Calculated properties

[r²SCAN+rVV10] densified amorphous SiO2, one Ne atom (remark: not checked against measurements; the glass is a bond-switching model): median permeation barrier over 5 cells (highest point on the lowest-barrier path through the glass, relative to the free gas) = 0.82 eV, zero-point-corrected permeation barrier (maximum along the most favorable pathway through the glass, referenced to the isolated gas-phase species, median of 5 simulation cells) = 0.86 eV, median diffusion barrier over 5 cells (highest point on the lowest-barrier path through the glass, relative to the lowest-energy site) = 0.98 eV, median ZPE-corrected diffusion barrier over 5 cells, from the most stable site to the highest point of the easiest path through the amorphous network = 1.00 eV